First-principles data

r2SCAN on HSE06 geometries run on alpha-GaN, complex formed by a gallium-site vacancy and germanium incorporated on the gallium sublattice, charge +1, spin 3/2, about C1 symmetry, nucleus: Ga with 4 N at 1.92 to 1.97 Å, 4.77 Å from the atom with the most spin (remark: the ground state is unsure; the isotropic part lacks core polarization; in a test radical the isotropic part was over 25% off the all-electron value) finished: isotropic ⁶⁹Ga hyperfine coupling a = -35.0 MHz, axial ⁶⁹Ga hyperfine coupling b (A∥ = a + 2b) = 0.35 MHz